Simulation summary

In7As2Bi5 (R3m) was studied in PET-MAD-S 1.6 (machine-learned potential), where its polycrystalline shear modulus in the Voigt-Reuss-Hill approximation equals 19.12 GPa, its E_VRH equals 49.38 GPa, its elastic constant C11 equals 68.97 GPa, its elastic constant C12 equals 26.54 GPa, its elastic constant C13 equals 22.90 GPa and its elastic constant C33 equals 72.27 GPa.